Computed values

[TPSS] YAl2Sc4N7 (C2/m) (remark: doubtful: it includes the strain energy of another functional's geometry): alloy formation enthalpy from the C2/m parent compounds Y3Sc4N7 and Al3Sc4N7 = 74.84 meV per atom
[DFT (PBEsol)] Y2AlSc4N7 (C2/m) (remark: doubtful: it includes the strain energy of another functional's geometry): alloy formation enthalpy from the C2/m parent compounds Y3Sc4N7 and Al3Sc4N7 = 60.67 meV per atom